First-principles data

Q: What does r2SCAN+DMFT at 600 K with a fixed double counting give for V6SiC3 (P21/m)?
A: The magnetic-ion contribution to the states at the poorer edge of the DMFT gap (0 if there is no gap or a wide band sets it) is 0.00 %.

Task: estimate the r²SCAN result for triclinic W9C (#1).
Answer: heat of formation 0.0 eV atom⁻¹

Task: estimate the r²SCAN result for Cu3GaO3 (P-1).
Answer: heat of formation -1.0 eV atom⁻¹

Q: What does r2SCAN+rVV10 give for monoclinic RhOSe (#14)?
A: The theoretical density is 7.70 g/cm^3, the atomization energy per atom is 4.35 eV atom⁻¹ and the density of states at the Fermi level is 0.091 per eV per atom.